- dimerized Si(100) (2×1) carrying 0.8 Cl atoms/nm² on former H sites of an adlayer of one H per dimer atom, recoil ejection of Cl from the surface, outward normal impulse on an outermost chlorine atom bound to 1 surface silicon atom, 1.18 nm² simulation cell at 0 K: r²SCAN (remark: this method missed its lab check on differences between elements' cohesive energies) unrelaxed removal energy of neutral Cl (all atoms fixed) 4.14 eV
- SnO₂ (P42/mnm) doped on the Sn site at an atomic ratio Ti/(Ti + Sn) = 3.12% (8.6×10²⁰ cm⁻³), without spin-orbit coupling, periodic arrangement of neutral dopant atoms, undoped bulk r2SCAN cell dimensions: LAK on r2SCAN geometries (remark: not checked against measurements) ratio of free-carrier concentration in the host bands to dopant concentration 0.00
- gaseous MoBr2(CO)2, name: dibromodicarbonylmolybdenum: ωB97M-V//ωB97X-D3(BJ) change in cation energy upon geometry optimization from the neutral structure -0.40 eV, negative-ion energy change on relaxing from the neutral's geometry -0.38 eV
- Cu₂O(100) model of the Cu native oxide, with 5.6 bridging OH sites per nm², MoOF4 adsorbed, supercell area of 1.43 nm²: rev-vdW-DF2//r2SCAN+rVV10 (remark: not checked against measurements; an electron probably moves on adsorption) adsorption energy for molecular (undissociated) adsorption, negative if favourable -1.31 eV
- (100) surface of β-ZrF₄, reaction ZrCl* + F* + HCl(g) → ZrCl2* + HF(g) at a top Zr atom (originally bonded to 6 F), cell area 1.54 nm²: HSE06-D3(BJ)//r2SCAN+rVV10 (remark: not checked against measurements) ΔE_uptake of the ligand 0.25 eV
- amorphous Si3N4 with 4.3 NH2 and 4.3 NH per nm², reaction N-H* + Ru(EtCp)(dmpd) → N-Ru(dmpd)* + EtCpH (Ru(EtCp)(dmpd) = (2,4-dimethylpentadienyl)(ethylcyclopentadienyl)ruthenium) at a full inhibitor layer of acetylacetone (enol) (bound by Hacac + NH2* → C5H7O2* + NH3; 3.4 per nm²), 1.16 nm² cell: r2SCAN+rVV10 (remark: not checked against measurements; from a constrained structure, not a true saddle; its edge-sharing tetrahedra may be unusually reactive; one patch of a glass that a learned potential made; the slab has a lower form) TS energy relative to separated reactants 8.75 eV, activation barrier from the adsorbed state 9.49 eV, change in transition-state energy due to the inhibitor (inhibited − uninhibited, most favorable site on each) 7.65 eV
- thermal atomic layer deposition of ruthenium on Ru(0001) using sequential pulses of bis(ethylcyclopentadienyl)ruthenium, O₃ and H₂, doses: 10 Pa for 2 s then 100 Pa for 10 s then 100 Pa for 10 s, with 5 s purges: a mean-field microkinetic model on r2SCAN+rVV10//rev-vdW-DF2 (worse than guessing on published processes) (remark: this model missed its lab check; the model has no sink for the precursor's carbon, so any that stays limits growth; self-limited growth) net Ru loading per cycle at T = 200 °C 1.3 atoms/nm², net Ru loading per cycle at T = 300 °C 1.3 atoms/nm², net Ru loading per cycle at T = 400 °C 1.3 atoms/nm²
- aqueous-phase scission of the titanium–oxygen bond in Ti(OH)₂F-OTi(OH)₃ (a molecular model for TiO₂) by H₃PO₄, with 3 extra explicit water molecules and 1 M etchant, route where the new group first attaches to the metal: LC-ωPBE-D3(BJ)/SMD//B3LYP-D4 (remark: this method missed its lab check; no saddle was found, so a constrained structure stands in for it; includes the metal's uptake of water; the metal may hold too few waters; forms with a further bridge, which can be much lower, were left out) Gibbs free energy change from the isolated reactants to transition state 3 (titanium–oxygen bond scission) at 25 °C 8.1 kJ/mol
- ZrBi₂ intermetallic [Pnnm], relaxed using the r2SCAN functional, c the shortest axis and b the longest: r2SCAN+SOC (remark: without dispersion, so weakly bound layers or chains may lie too far apart) G/A (ballistic) across (001) 0.0845 ×10¹⁵ S/m², G/A (ballistic) across (100) 0.0523 ×10¹⁵ S/m², G/A (ballistic) across (010) 0.0887 ×10¹⁵ S/m², G/A (ballistic) across (110) 0.0662 ×10¹⁵ S/m², G/A (ballistic) across (101) 0.0823 ×10¹⁵ S/m², G/A (ballistic) across (011) 0.0865 ×10¹⁵ S/m²
- isolated system of one neutral fluorine atom and one neutral germanium atom, best candidate found for the electronic ground state: scalar-relativistic r2SCAN energy separation of the two lowest-lying electronic configurations found at an internuclear distance of 0.15 Å 0.19 eV, energy separation of the two lowest-lying electronic configurations found at an internuclear distance of 0.2 Å 0.21 eV, energy separation of the two lowest-lying electronic configurations found at an internuclear distance of 0.25 Å 0.30 eV, energy separation of the two lowest-lying electronic configurations found at an internuclear distance of 0.3 Å 0.56 eV, energy separation of the two lowest-lying electronic configurations found at an internuclear distance of 0.35 Å 0.68 eV, energy separation of the two lowest-lying electronic configurations found at an internuclear distance of 0.45 Å 0.22 eV
- isolated system of one neutral hydrogen atom and one neutral lanthanum atom, vs. E_cm, classical scattering on the repulsive part of V(r), lowest state found: scalar-relativistic Hartree-Fock (remark: not checked against measurements) MTCS at 100 eV 1.40 Å², MTCS at 300 eV 0.629 Å², MTCS at 1000 eV 0.225 Å², MTCS at 3000 eV 0.0740 Å²
- amorphous HfO₂ with 6.7 OH/nm², reaction O-H* + HfCp(NMe2)3 → O-Hf(C5H5)(NMe2)2* + HNMe2 (HfCp(NMe2)3 = (cyclopentadienyl)tris(dimethylamido)hafnium) at a full inhibitor layer of butyltrihydroxysilane (bound by Si(nBu)(OH)3 + OH* → SiC4H11O3* + H2O; 4.2 per nm²), 1.19 nm² slab cell, gas phase at 10 Pa: transition-state theory on HSE06-D3(BJ)//r2SCAN+rVV10 (remark: not checked against measurements; from a constrained structure, not a true saddle; one patch of a glass that a learned potential made; the reference layer relaxed to a lower form; with estimated vibrations) log10 of the first-order rate constant for reaction of the adsorbed species, in s⁻¹, at 250 °C -60.4